Calculated properties

formula; system; theory; remark; result
β-Si3N4 (0001) facet functionalized with NH2 at 6.0/nm² and NH at 6.0/nm²; "surface N atom (bonded to 2 H and Si, and to Ti of the adsorbate; level with the adsorbate-free surface's top heavy atom) beside intact adsorbed TiF4, areal coverage of 0.67 per square nanometer"; HSE06 ΔSCF on r²SCAN+rVV10 geometries; its lab check passed, but had no case like this; "N 1s core-electron binding energy (CEBE) from the adsorbate-free substrate's vacuum level on a scale anchored to one measured line 403.32 eV; ΔBE(N 1s) vs. the substrate peak 2.88 eV"
amorphous SiO2 after drying, with 1.4 free OH/nm² and exposed, strained Si centers; N atom (bonded to 2 C and Si, and to Si of the surface) of intact adsorbed SiMe3(NEt2), areal coverage of 0.69 per square nanometer; r²SCAN ΔSCF on r²SCAN+rVV10 geometries; "its lab check passed, but had no case like this; one small patch, and a learned potential made the glass; the surface is metastable, as it has a lower form"; N 1s core-electron binding energy (CEBE) from the adsorbate-free substrate's vacuum level on a scale anchored to one measured line 405.84 eV